MoC (P-6m2), interstitial Ag by optB86b-vdW on r2SCAN geometries (remark: not checked against measurements; it pushes an atom of C off its site) -> solution energy of Ag relative to bulk Ag 11.23 eV
amorphous SiOₓ with x = 1.75 (modelled as Si40O70), one He atom, at one cell's lowest site, centred 3.13 Å from the nearest atom of the undisturbed glass, closest contact He to O 3.12 Å by r2SCAN+rVV10 (remark: not checked against measurements; the glass is a bond-switching model) -> incorporation energy E_inc (free-gas reference, negative means bound) -0.05 eV, E_sol(with ZPE) − E_sol(without ZPE) 0.02 eV
ZrB2 (P6/mmm, No. 191), chlorine interstitial, most stable site, Cl next to 2 B, Cl taken from HCl with release of H2 by RPBE on rescaled r2SCAN geometries (remark: not checked against measurements) -> E_sol (no ZPE) 12.00 eV, heat of solution with the ZPE correction calculated in r2SCAN 12.05 eV
RuSi (Pm-3m, No. 221), antimony-for-ruthenium substitution by r²SCAN (remark: not checked against measurements; may not be converged with the cell's size) -> dissolution energy of Sb with elemental bulk Sb and Ru as reference states 7.27 eV
Ru2Al3 (I4/mmm, No. 139), indium-for-aluminum substitution, the lowest of the inequivalent sites by r²SCAN (remark: not checked against measurements) -> dissolution energy of In with elemental bulk In and Al as reference states 1.66 eV
W2C (P-31m), interstitial Cl, most stable site, Cl next to 8 C and 6 W, Cl taken from Cl2 gas by r2SCAN+rVV10 on rescaled r2SCAN geometries (remark: not checked against measurements) -> E_sol (no ZPE) 5.08 eV, heat of solution with the ZPE correction calculated in r2SCAN 5.12 eV
additional rhenium atom in the amorphous Ru80P20 matrix, relaxed from the largest voids, mean over sites by PBEsol on r2SCAN geometries (remark: not checked against measurements; a learned potential made the glass) -> solution energy relative to bulk Re 0.78 eV, dissolution energy at the saddle point of the lowest-barrier hop, relative to bulk Re 2.08 eV
an extra Pb atom in organosilicate glass (SiCOH) with CH2 as a quarter of its bridges, charge +2, Fermi level at mid-gap, mean over cells' lowest sites by HSE06 on r2SCAN geometries (remark: not checked against measurements; the glass is a bond-switching model) -> solution energy relative to an isolated Pb atom 0.55 eV